Simulation summary

B2GP-PLYP-D3(BJ)//ωB97X-D3(BJ) predicts that gaseous RuO4 (name: ruthenium tetroxide) (remark: not checked against measurements; this method's vertical and adiabatic electronic energies are in an impossible order, so at least one is poor) has an EA (adiabatic) of 2.46 eV.
PBE0-D3(BJ)//ωB97X-D3(BJ) gives gaseous Mo(EtCp)2 (name: bis(ethylcyclopentadienyl)molybdenum) an EA (adiabatic) of 0.50 eV.
ωB97M-V//ωB97X-D3(BJ) gives gaseous Cu(nacnac)(OH2) (name: aqua(N,N'-dimethyl-2,4-pentanediiminato)copper) (remark: not checked against measurements; the ion is at best metastable; a dipole-bound anion wouldn't show in this basis) an EA_ad (anion is a loosely bound fragment complex) of -0.10 eV.
PBE0-D3(BJ)//ωB97X-D3(BJ) predicts that gaseous ZrO (name: zirconium monoxide) (remark: a ground state's spin is unsure) has an EA (adiabatic) of 1.13 eV.
ωB97M-V//ωB97X-D3(BJ) gives gaseous Sb(NEtMe)2 (name: bis(ethylmethylamido)antimony) (remark: not checked against measurements) an EA (adiabatic) of 1.14 eV.
ωB97M-V//ωB97X-D3(BJ) predicts that gaseous VH(NHMe)3 (name: hydridotris(methylamido)vanadium) (remark: not checked against measurements) has an EA (adiabatic) of 1.02 eV and an E(neutral) − E(anion) at the anion's equilibrium geometry of 1.61 eV.
ωB97M-V//ωB97X-D3(BJ) predicts that gaseous BMe2(thf) (name: dimethyl(tetrahydrofuran)boron) (remark: not checked against measurements; the ion is at best metastable) has an EA_ad (anion is a loosely bound fragment complex) of -0.07 eV.
ωB97M-V//ωB97X-D3(BJ) gives gaseous SbCl2(NMe3) (name: dichloro(trimethylamine)antimony) (remark: not checked against measurements) an EA (adiabatic) of 1.68 eV.
ωB97M-V//ωB97X-D3(BJ) gives gaseous Mo(iPrCp)2 (name: bis(isopropylcyclopentadienyl)molybdenum) an EA (adiabatic) of 0.51 eV.
CCSD(T)//ωB97X-D3(BJ) predicts that gaseous Ir(dmae) (name: (2-dimethylaminoethoxo)iridium) (remark: not checked against measurements; a ground state's spin is unsure) has an EA (adiabatic) of 0.56 eV and an E(neutral) − E(anion) at the anion's equilibrium geometry of 1.10 eV.
B2GP-PLYP-D3(BJ)//ωB97X-D3(BJ) predicts that gaseous Fe(dmbd)(CO)3 (name: tricarbonyl(2,3-dimethylbutadiene)iron) (remark: not checked against measurements; the double hybrid and the other functionals disagree; spin-contaminated) has an electron affinity (adiabatic, anion rearranged) of -0.79 eV and a vertical detachment energy of the isomerized anion of 1.12 eV.
B2GP-PLYP-D3(BJ)//ωB97X-D3(BJ) predicts that gaseous HfH4 (name: hafnium tetrahydride) (remark: this method's mean absolute error is over its lab check's limit) has an EA (adiabatic) of 0.39 eV.
r²SCAN-D4//ωB97X-D3(BJ) predicts that gaseous IrCp(vtms)(CO) (name: carbonyl(cyclopentadienyl)(vinyltrimethylsilane)iridium) (remark: not checked against measurements; the ion is at best metastable; a dipole-bound anion wouldn't show in this basis) has an EA (adiabatic) of 0.26 eV.
CCSD(T)//ωB97X-D3(BJ) predicts that gaseous W(CO)3 (name: tricarbonyltungsten) has an EA (adiabatic) of 1.88 eV.
CCSD(T)//ωB97X-D3(BJ) predicts that gaseous TeF6 (name: tellurium hexafluoride) has an EA (adiabatic) of 2.60 eV.
ωB97M-V//ωB97X-D3(BJ) gives gaseous Co(CO)2(NCMe) (name: (acetonitrile)dicarbonylcobalt) (remark: not checked against measurements) an EA (adiabatic) of 1.31 eV.